initially clean Si(100)-p(2×2) (asymmetric dimers) with 3.4 F/nm² added, recoil ejection of SiF from the surface, center-of-mass impulse on SiF along the outward normal, with its Si atom 1.52 Å below the highest atom and 3 Si-Si bonds to the substrate, cell area 1.18 nm², T = 0 K by PBEsol on r²SCAN geometries (remark: the same calculation in r2SCAN missed its lab check on differences between elements' cohesive energies) → frozen-geometry removal energy E_rem of neutral SiF 6.14 eV
dimerized Si₀.₅Ge₀.₅(100) (2×1) precovered with one H per dimer atom and loaded with an additional 4.9 HCl per nm², recoil ejection of Cl from the surface, outermost Cl atom with 1 Cl-Si bond to the surface, recoil along the outward surface normal, 1.22 nm² cell, 0 K by r²SCAN (remark: not checked against measurements) → E_removal (neutral Cl to infinite separation, unrelaxed) 4.44 eV
bare anatase TiO2(101), recoil ejection of O from the surface, kick along the outward normal to the O atom, which has 3 O-Ti bonds to the surface and lies 0.64 Å below the highest atom, 1.16 nm² cell at 0 K by r²SCAN+rVV10 on r²SCAN geometries (remark: not checked against measurements) → E_removal (neutral O to infinite separation, unrelaxed) 8.92 eV
surface obtained by adding 4.7 Cl atoms per nm² to bare W(110), recoil ejection of WCl from the surface, kick along the outward normal to the group WCl as a whole with ligands that it shared with its neighbours, which has 10 W-W, 1 W-Cl and 2 Cl-W bonds to the surface and whose W lies 1.83 Å below the highest atom, 0.85 nm² cell at 0 K by r²SCAN (remark: this method missed its lab check on differences between elements' cohesive energies) → frozen-geometry removal energy E_rem of neutral WCl 10.35 eV
α-cristobalite SiO2(101) with 2.4 OSiMe3 and 2.4 OH per nm², recoil ejection of CH3 from the surface, entire CH₃ fragment knocked perpendicularly away from the surface, initially held by 1 C–Si bond with its C atom 1.00 Å lower than the highest atom, lateral cell area 1.63 nm², 0 K by HSE06 on r²SCAN geometries (remark: not checked against measurements) → frozen-geometry removal energy E_rem of neutral CH₃ 4.35 eV
1L-WS₂, recoil ejection of S from the surface, kick 25° from the outward normal at a random open azimuth to the S atom, which has 3 S-W bonds to the surface and is outermost, 1.39 nm² cell at 0 K by r²SCAN (remark: not checked against measurements) → E_removal (neutral S to infinite separation, unrelaxed) 6.27 eV
fluorinated α-Al2O3(1-102), with 8.2 terminal F and 8.2 bridging F per nm², recoil ejection of AlF from the surface, kick along the outward normal to the group AlF as a whole with ligands that it shared with its neighbours, which has 5 Al-O and 2 F-Al bonds to the surface and whose Al lies 3.19 Å below the highest atom, 1.22 nm² cell at 0 K by r²SCAN (remark: not checked against measurements) → frozen-geometry removal energy E_rem of neutral AlF 14.90 eV
Si₃N₄(101̄0) (β phase, NH₂ coverage: 4.5 nm⁻², NH coverage: 4.5 nm⁻²), recoil ejection of Si(NH2) from the surface, Si(NH₂) with 3 Si-N bonds to the surface given a translational kick straight out along the normal, its Si starting 2.23 Å under the highest atom, in a 1.32 nm² cell at 0 K by PBEsol on r²SCAN geometries (remark: not checked against measurements) → frozen-geometry removal energy E_rem of neutral Si(NH₂) 12.90 eV